gas-phase reaction SiF3I → SiF2I + F by a collision-limit estimate on ωB97M-V//PBE0-D3(BJ) (remark: not checked against measurements) -> maximum possible log10 k∞ at 200 °C, k∞ in s⁻¹ -54.0, maximum possible log10 k∞ at 300 °C, k∞ in s⁻¹ -41.4, maximum possible log10 k∞ at 400 °C, k∞ in s⁻¹ -32.6
gas-phase reaction AlMe2Cl(NH3) → AlMe2Cl + NH3 by a collision-limit estimate on PBE0-D3(BJ) (remark: not checked against measurements) -> maximum possible log10 k∞ at 200 °C, k∞ in s⁻¹ 4.8, maximum possible log10 k∞ at 300 °C, k∞ in s⁻¹ 6.9, maximum possible log10 k∞ at 400 °C, k∞ in s⁻¹ 8.4
gas-phase reaction BiCl2(NEt2) → BiCl2 + NEt2 by a collision-limit estimate on r2SCAN-D4//PBE0-D3(BJ) (remark: not checked against measurements) -> maximum possible log10 k∞ at 200 °C, k∞ in s⁻¹ 1.1, maximum possible log10 k∞ at 300 °C, k∞ in s⁻¹ 4.3, maximum possible log10 k∞ at 400 °C, k∞ in s⁻¹ 6.6
gas-phase reaction TeMe(OSiMe3) → TeMe + OSiMe3 by a collision-limit estimate on CCSD(T)//PBE0-D3(BJ) (remark: not checked against measurements; spin-orbit coupling is treated only roughly) -> maximum possible log10 k∞ at 200 °C, k∞ in s⁻¹ -12.0, maximum possible log10 k∞ at 300 °C, k∞ in s⁻¹ -6.7, maximum possible log10 k∞ at 400 °C, k∞ in s⁻¹ -2.9